Simulation summary

With HSE06, we obtain for the (001) facet of cubic ReNaF6 (No. 225) (slab thickness = 12.6 Å) (remark: doubtful) an electron affinity (EA) of 6.35 eV.
Calculations on CsCdAs (P4/nmm) with HSE06 yield a lattice constant a of 4.677 Å, a cell parameter along the c axis of 8.885 Å, a crystal density of 5.471 g/cm³, a ⟨d_NN⟩ of 3.089 Å and a shortest interatomic distance of 2.821 Å.
With HISS, we obtain for the (010) facet of monoclinic TaLaCa2O6 (No. 12) (slab thickness = 5.9 Å) an electron affinity (EA) of 2.02 eV.
With SevenNet-l3i5 (machine-learned potential), we obtain for monoclinic Al10Ni4LuGd (No. 12) a compression modulus of 98 GPa.
With HSE06, we obtain for the (110) facet of tetragonal Rh2WMg (No. 123) (slab thickness = 10.1 Å) a computed band-gap energy of 0.00 eV.
Calculations on the (010) facet of monoclinic NiMoB2 (No. 11) (slab thickness = 7.6 Å) with HSE06 yield a computed band-gap energy of 0.00 eV.
With GGA-PBEsol, we obtain for KAlSeTe (I212121) a low-frequency dielectric constant of 9.7.
With r²SCAN, we obtain for monoclinic lanthanum lutetium oxide (No. 12) a conduction-band effective mass of 1.27 m_0.
With r²SCAN+rVV10, we obtain for fluorine incorporated on the oxygen sublattice (5-fold site) in monoclinic FeRb3O3 (No. 12) (1 out of 12) a total spin magnetic moment of the cell of 1 Bohr magnetons and a maximum atom-resolved spin moment of 3.669 Bohr magnetons.
Calculations on monoclinic BiRh2PS2 (No. 4) with HSE06 yield an average volume per atom of 17.2 Å^3/atom.
Calculations on Ba4MgCuGe4O14 (P-4) with MACE-MPA-0 (machine-learned potential) yield an average volume per atom of 16.9 Å^3/atom.
With HSE06, we obtain for a neutral vacancy on the iron sublattice in weberite FeNiNa2F7 (44-atom host supercell) (remark: not the ground state; doubtful: the run may have ended in a false, metastable or unconverged electronic or spin state) a computed largest E_g near the Fermi energy of 1.157 eV and a computed energy separation between the highest filled and lowest empty states of 0.000 eV.
With HSE06, we obtain for monoclinic Ag8TiZr (No. 12) a polycrystalline P-wave velocity of 3.908 km s⁻¹, a transverse sound velocity v_t of the polycrystalline aggregate of 1.865 km s⁻¹ and a Debye characteristic temperature from elastic data of 239.0 K.
With r²SCAN, we obtain for iridium incorporated on the copper sublattice in chalcopyrite copper aluminum selenide (1 out of 10) a total spin magnetic moment of the cell of 2 Bohr magnetons and a maximum atom-resolved spin moment of 1.082 Bohr magnetons.
Calculations on the (110) facet of cubic AlCoIrMg (No. 216) (slab thickness = 12.6 Å) with r²SCAN (remark: doubtful: it includes the strain energy of another functional's geometry) yield a surface energy of 1.84 J/m2.
Calculations on the (010) facet of orthorhombic Al2AgSrSi (No. 44) (slab thickness = 8.8 Å) with v2-sregTM yield a N(E) within ~0.2 eV of E_F of 0.328 states/eV per atom.
Calculations on a two-dimensional structure of rhombohedral In3Se4 (No. 166) (thickness of 2 layers) with r²SCAN+D3(BJ)-ATM+SOC yield a N(E) within ~0.2 eV of E_F of 0.161 states/eV per atom.
Calculations on trigonal V2RuBaO8 (No. 164) with r²SCAN yield a N(E) within ~0.4 eV of E_F of 0.202 states/eV per atom, a spin polarization around the Fermi energy of -97.37 % and a maximum atom-resolved spin moment of 1.215 Bohr magnetons.
Calculations on a neutral zirconium interstitial in trigonal TiZrHfTe6 (No. 156) (36-atom host supercell) with r²SCAN+D3(BJ) yield a largest host-atom relaxation distance of 0.115 Å.
Calculations on the (100) facet of tetragonal CrLi2NaO4 (No. 121) (slab thickness = 10.0 Å) with WC (remark: doubtful: it includes the strain energy of another functional's geometry) yield a surface energy of 0.69 J/m2.
With r²SCAN+SOC, we obtain for indium incorporated on the aluminum sublattice in trigonal Al3Ta5C (No. 162) (1 out of 18) a N(E) within ~0.4 eV of E_F of 0.366 states/eV per atom.
With BEEF-vdW, we obtain for a neutral C interstitial in AuCu14Zn (Amm2) (48-atom cell) a N(E) within ~0.4 eV of E_F of 0.290 states/eV per atom.
With r²SCAN, we obtain for the (110) surface of Cs2TlRuF6 (Fm-3m) (13.0 Å film) a ⟨d_NN⟩ of 2.254 Å, a separation of the film's two opposite outermost atomic planes of 11.95 Å and a shortest interatomic distance of 1.952 Å.
With GGA-PBEsol, we obtain for the (100) surface of MgY2Ga2 (P4/mbm) (7.3 Å film) a surface energy of 1.46 J/m2.
With r²SCAN+SOC, we obtain for triclinic Ge2SbS3 (No. 2) a N(E) within ~0.4 eV of E_F of 0.184 states/eV per atom.
Calculations on a two-dimensional structure of monoclinic W2S3Te (No. 12) (thickness of 2 layers) with r²SCAN+D3(BJ) yield an electron affinity (EA) of 3.37 eV.
With r²SCAN, we obtain for tetragonal Cu4Ag5 (No. 139) a computed band-gap energy of 0.00 eV.
With GGA-PBEsol, we obtain for the (010) facet of monoclinic AlGa3N2As2 (No. 8) (slab thickness = 8.9 Å) a surface energy of 0.07 J/m2.
Calculations on tantalum incorporated on the cobalt sublattice in CsCl-type GaCo (1 out of 16) with GGA-PBEsol yield a N(E) within ~0.4 eV of E_F of 0.651 states/eV per atom, a spin polarization around the Fermi energy of 8.34 %, a total spin magnetic moment of the cell of 4.684 Bohr magnetons and a maximum atom-resolved spin moment of 0.427 Bohr magnetons.
With r²SCAN+D3(BJ)+SOC, we obtain for monoclinic PtNbS2Se2 (No. 6) a N(E) within ~0.2 eV of E_F of 0.507 states/eV per atom.
With HSE06, we obtain for the (001) facet of orthorhombic WUC2 (No. 62) (slab thickness = 16.5 Å) (remark: doubtful: it includes the strain energy of another functional's geometry) a surface energy of 3.35 J/m2.
Calculations on SrGa5 (P6/mmm) with r²SCAN yield a formation energy from the elements of -0.26 eV/atom.